Simulation summary

Crystal	Symmetry	System	Functional	Result
Cs7NaPb8	Pa-3	-	r2SCAN+rVV10	formation energy -0.39 eV per atom
orthorhombic MgHf2CoNi2Sb3	Pnma	-	r2SCAN	density 9.53 g/cm³; energy above competing phases 254 meV/atom; cohesive energy 4.42 eV/atom; states at Fermi level 0.18 per eV per atom
KTaSb2O6	P-3m1	-	r2SCAN	formation energy -2.02 eV per atom
cubic NF3	P213	-	r2SCAN+rVV10	density 2.17 g/cm³; energy above competing phases 7 meV/atom; cohesive energy 2.43 eV/atom
hexagonal Rb3BSe3	P63/m	-	HSE06	calculated least direct gap 2.74 eV; density 3.13 g/cm³; energy above competing phases 43 meV/atom
Sn2SbAs3	Imm2	-	r2SCAN+rVV10	magnetic moment 0.00 μB per atom
triclinic Cs3AgAl4O8	P-1	temperature: 300	r2SCAN	lattice thermal conductivity in its best direction at 300 K by the Boltzmann equation in r2SCAN 1.91 W/(m K); mean lattice thermal conductivity with one isotope of each element at 300 K by the Boltzmann equation in r2SCAN 1.24 W/(m K); share of the heat-carrying phonons' scattering that is by four-phonon collisions at 300 K by the Boltzmann equation in r2SCAN 12.1 %; free path beyond which half of the heat is carried at 300 K by the Boltzmann equation in r2SCAN 2.4 nm; lattice thermal conductivity along a at 300 K by the Boltzmann equation in r2SCAN 1.90 W/(m K); lattice thermal conductivity along b at 300 K by the Boltzmann equation in r2SCAN 0.49 W/(m K)
orthorhombic VBO4	C2221	-	r2SCAN+U	density 2.55 g/cm³; energy above competing phases 21 meV/atom
K3Ba4AgZr4Nb4O24	P-43m	temperature: 300	r2SCAN	lattice thermal conductivity along c at 300 K by the Boltzmann equation in r2SCAN 3.90 W/(m K)
CsSr2Bi	R-3m	-	r2SCAN+rVV10	largest atomic moment 0.15 μB; magnetisation 0.05 T; size of the spin polarisation at Fermi level 41 %
HfTiN2	R-3m	-	r2SCAN	volume 10.6 Å³ per atom
hexagonal TiAl2B6	P6/mmm	-	r2SCAN	shear modulus 147 GPa; Young's modulus 359 GPa
BaLaThCuAu2Bi4	Cc	temperature: 300, bands: hse06, carriers: holes, doping: 19	perturbation theory (r2SCAN)	electronic permittivity, as AMSET was given it 29.6
SrAl2O(BO3)2	R32	-	PBE0	magnetic moment 0.00 μB per atom
kutnahorite (CaMn(CO3)2)	-	-	r2SCAN+U	bulk modulus 96 GPa
orthorhombic Nb3V3O8	Pmn21	-	r2SCAN+U	density 5.90 g/cm³; energy above competing phases 52 meV/atom